Within r2SCAN meta-GGA, the C_i-F_Mo defect pair (F off-center) in Mo (Im-3m) (108-site supercell, 2.32 Å apart, sharing no host neighbours, C beside 5 Mo, F beside 3 Mo) (remark: not checked against measurements; may include binding to the vacancy beside F; the interaction reaches far, so further shells and periodic images may matter) is found to have a binding energy (positive for attraction) of 0.774 eV.
Within r2SCAN on r2SCAN+rVV10 geometries, an N atom (bonded to O and Si of the surface) of adsorbed atomic N on a-SiO2 with CH3 bonded to surface Si at 4.1 groups/nm² (coverage 0.69 per nm²) (remark: one small patch, and a learned potential made the glass; at best metastable, as a reacted form is lower; a bond of the surface opens; less sure, as electrons probably drifted into a level that the hole pulls down) is found to have a Bader charge on N in the core-hole state, including the charge of the hole of -0.58 e, a N atomic spin moment (core-hole state) of 0.28 μ_B and a gain in QTAIM electron population of the adsorbate due to the core hole (exaggerates the charge transfer) of 0.94.
A F–Mg defect pair (F_O–Mg_Zr) in baddeleyite (ZrO2) (charge 0, spin 1/2, on the O site with 3 Zr at a mean 2.09 Å, about C1 symmetry, nucleus: O with 2 Zr at 2.01 to 2.02 Å and 1 Mg at 2.15 Å, 2.73 Å from the atom with the most spin) was studied in HSE06 hybrid DFT (remark: this charge is never the stable one), where its Fermi contact hyperfine coupling a_iso of ¹⁷O equals -5.42 MHz, its anisotropic ¹⁷O hyperfine coupling constant b (A∥ = a + 2b) equals -5.53 MHz, its e²qQ/h for ¹⁷O equals 0.96 MHz, its quadrupole asymmetry parameter equals 0.39, its spin density integrated over the atom's Voronoi cell equals 0.030 electrons and its local s-channel spin population (PAW-sphere projection) equals 0.001 electrons.
Within r2SCAN+rVV10//rev-vdW-DF2, an adlayer of EtCp on Rh(100) (1.82 nm² cell) (remark: not checked against measurements) is found to have an adsorbate formation energy averaged over the layer, 0.6 nm⁻², with chemical potentials set by CH4(g) and H2(g) of 4.67 eV, an adsorbate formation energy averaged over the layer, 1.1 nm⁻², with chemical potentials set by CH4(g) and H2(g) of 4.70 eV, an adsorbate formation energy averaged over the layer, 1.7 nm⁻², with chemical potentials set by CH4(g) and H2(g) of 4.74 eV, an adsorbate formation energy averaged over the layer, 2.2 nm⁻², with chemical potentials set by CH4(g) and H2(g) of 4.76 eV and an adsorbate formation energy averaged over the layer, 2.8 nm⁻², with chemical potentials set by CH4(g) and H2(g) of 4.87 eV.
An O atom (bonded to 1 In and 2 Ga; 2.94 Å from the defect) at an O vacancy (charge +2; the missing O was bonded to 3 Ga; nearest metals Ga at 1.4 Å, Ga at 2.2 Å, Ga at 2.4 Å, Ga at 3.4 Å and Ga at 3.5 Å) in amorphous In-Ga oxide (In:Ga = 1:5) was studied in r2SCAN meta-GGA (remark: not checked against measurements; a learned potential made the glass; the structure isn't a minimum in HSE06; includes a lasting rearrangement of the glass; without the cell's charged background, about 0.2 eV higher per unit of positive charge; with the core hole its sign may differ), where its O 1s binding energy shift in the initial-state approximation, relative to the O mean in the pristine film equals -0.41 eV and its O 1s binding energy shift without final-state effects, relative to the same atom in the absence of the defect equals -0.04 eV.
Within r2SCAN meta-GGA, an O atom (bonded to 1 Ga and 2 Zn at 1.81 to 1.96 Å) in amorphous Ga-Zn oxide (Ga:Zn = 1:5) (defect-free, quenched sample 4) (remark: such values missed their lab check; a learned potential made the glass) is found to have a ¹⁷O C_Q of 4.60 MHz and a η (EFG) of 0.88.
A Co interstitial defect (Co_i) in corundum (Al2O3) (charge 0, spin 1/2, about C1 symmetry, nucleus: O with 4 Al at 1.89 to 2.00 Å and 1 Co at 2.24 Å, 2.24 Å from the atom with the most spin) was studied in HSE06 hybrid DFT (remark: this charge is never the stable one), where its smallest-magnitude principal value of the ¹⁷O hyperfine tensor equals -27.2 MHz, its intermediate-magnitude principal value of the ¹⁷O hyperfine tensor equals -27.8 MHz, its ¹⁷O HFC principal value Aii (greatest in magnitude) equals -40.7 MHz and its A_iso^core(¹⁷O) equals 2.10 MHz.
Ti on the Hf site (Ti_Hf) in polar orthorhombic HfO2 (Pca2_1) (charge +1, spin 1/2, about C1 symmetry, nucleus: Ti with 7 O at 1.89 to 2.26 Å, part of the defect, 2.14 Å from the atom with the most spin) was studied in DD-PBE0 on HSE06 geometries (remark: not checked against measurements; a lower, rearranged state exists; the electron may be partly the host's own), where its ⁴⁷Ti quadrupolar coupling constant equals 30.5 MHz.
Within binary-encounter-Bethe (BEB) theory on G0W0 levels//ωB97X-D3(BJ), gaseous GaI2 (name: gallium diiodide) (remark: not checked against measurements) is found to have a total electron ionization cross section at 70 eV of 14.2 Å², a total electron ionization cross section at 100 eV of 13.0 Å², a total electron ionization cross section at 200 eV of 9.65 Å², a total electron ionization cross section at 500 eV of 5.53 Å² and a total electron ionization cross section at 1000 eV of 3.37 Å².
A Ga atom (bonded to 4 O; 3.74 Å from the defect) at an O vacancy holding one H (charge +1; as H on metal; the missing O was bonded to 3 In and 1 Ga; nearest metals In at 2.1 Å, In at 2.1 Å, Ga at 2.4 Å, In at 2.6 Å and In at 3.6 Å) in amorphous In-Ga oxide (In:Ga = 3:1) was studied in LAK on r2SCAN geometries (remark: such values missed their lab check; a learned potential made the glass), where its ⁷¹Ga quadrupole coupling C_Q (eQV_zz/h) equals 17.3 MHz.
Si2Cl6 on hydroxylated bixbyite In2O3(111) with 3.4 bridging OH per nm² (coverage 0.56 per nm², intact) was studied in rev-vdW-DF2//r2SCAN+rVV10 (remark: not checked against measurements; at best metastable, as a reacted form is lower in r2SCAN+rVV10; a bond of the surface opens), where its adsorption energy (negative if bound) equals -1.56 eV.
Cleavage along a (10-10) plane decorated with H interstitials in GaN (P6_3mc) (wurtzite structure, 6.04 H per nm² or 1 per primitive cell of the plane, neutral cell, cut between atomic planes 1.84 Å apart, with Ga and N outermost on both sides, with H in the crystal before cleaving) was studied in r2SCAN meta-GGA, where its partial charge on hydrogen from Bader analysis equals 0.26 e, its shortest H-N interatomic distance equals 1.059 Å, its H site moment, m(H) equals 0.02 μ_B and its sheet-normal dilatation equals 0.51 Å.